First-principles data

Crystal; Symmetry; Theory; Result
K3PdCl5; Pnma, #62; hybrid DFT (HSE06); calculated minimum direct energy gap 3.26 eV
AgC4N3; P-1, #2; r2SCAN+D4; energy of exfoliation 19.3 meV/Å²
La2O(IO3)(IO4); Pca21; DFT (r2SCAN); high-frequency relative permittivity 4.27
LiPdGe2; Pbam, #55; DFT (r2SCAN); volume per atom 16.0 Å^3/atom
LaPrC4; P4/mmm; DFT (r2SCAN); "crystallographic density Dx 5.41 g/cm^3; E_compound − E_competing phases 3 meV/atom; density of states at the Fermi level 0.30 per eV per atom"
Li3MnCuAs2; P63mc, #186; DFT (r2SCAN); calculated electronic band gap 0.45 eV
NdSBr; P21/c, #14; r2SCAN+D4; "lowest optical phonon frequency at Γ 43 cm⁻¹; max. Gamma-point phonon frequency (incl. LO/TO splitting) 339 cm⁻¹; smallest principal static dielectric constant 8.93"
Sr3SnSeS3; Cm, #8; hybrid DFT (HSE06); "calculated minimum direct energy gap 1.27 eV; calculated band-gap energy (incl. SOC) 1.18 eV; crystallographic density Dx 4.10 g/cm^3; E_compound − E_competing phases 15 meV/atom"